Task: estimate the DFT (PBEsol) result for Sc-site Ti (site 1 of 2) in rhombohedral Sc3In2N5 (R-3m) (11.1% Ti substitution).
Answer: theoretical widest gap near the Fermi level 0.389 eV and theoretical gap between filled and empty levels 0.000 eV

Q: What does HSEsol give for a sheet of InGaSSe?
A: The theoretical widest gap near the Fermi level is 2.229 eV and the theoretical gap between filled and empty levels is 2.229 eV.

Q: What does DFT (PBE) give for N-site O in rhombohedral ScInN2 (R-3m) (substituted fraction x = 1/14)?
A: The theoretical widest gap near the Fermi level is 2.034 eV and the theoretical gap between filled and empty levels is 0.000 eV.

Q: What does AM05 give for Ge substituting for Al in MgInAlO4 (Imma) (1 in 4)?
A: The theoretical widest gap near the Fermi level is 2.091 eV and the theoretical gap between filled and empty levels is 0.000 eV.

Q: What does DFT (PBEsol) give for a neutral Na vacancy (6-fold site) in monoclinic Na3AlGeSe (Cc) (periodic cell with 24 atoms)?
A: The theoretical widest gap near the Fermi level is 0.413 eV and the theoretical gap between filled and empty levels is 0.000 eV.

Task: estimate the r2SCAN+D3(BJ) result for Ta-site Hf in orthorhombic Al2TaNbO8 (Pnc2) (substituted fraction x = 1/4).
Answer: theoretical widest gap near the Fermi level 3.458 eV and theoretical gap between filled and empty levels 0.000 eV

Q: What does HSEsol give for Te on a lattice site in trigonal Se (5.56% Te substitution)?
A: The theoretical widest gap near the Fermi level is 0.828 eV and the theoretical gap between filled and empty levels is 0.828 eV.
Experiment gives undoped Se (P3121) a band gap of 1.8 eV (298 K).

Q: What does PW91 give for a neutral O interstitial defect in monoclinic Pb4SnS2Se3 (C2/m) (periodic cell with 30 atoms)?
A: The theoretical widest gap near the Fermi level is 0.219 eV and the theoretical gap between filled and empty levels is 0.219 eV.

Task: estimate the DFT (PBE) result for Si substituting for Ge (4-fold site) in γ-Ge3N4 (Fd-3m) (1 in 12).
Answer: theoretical widest gap near the Fermi level 2.046 eV and theoretical gap between filled and empty levels 2.046 eV

Q: What does DFT-LDA give for Mg2Zn4S3Te3 (P3m1)?
A: The theoretical widest gap near the Fermi level is 0.531 eV and the theoretical gap between filled and empty levels is 0.531 eV.

Q: What does DFT (PBE) give for rhombohedral Zn2SnGeO6 (R3)?
A: The theoretical widest gap near the Fermi level is 1.150 eV and the theoretical gap between filled and empty levels is 1.150 eV.

Q: What does r2SCAN meta-GGA give for a neutral Si vacancy (site 2 of 2) in monoclinic GeSi3O8 (P2/m) (periodic cell with 48 atoms) (remark: doubtful: the moment doesn't fit the electron count, so bands are partly filled on this k-mesh)?
A: The theoretical widest gap near the Fermi level is 4.337 eV and the theoretical gap between filled and empty levels is 0.000 eV.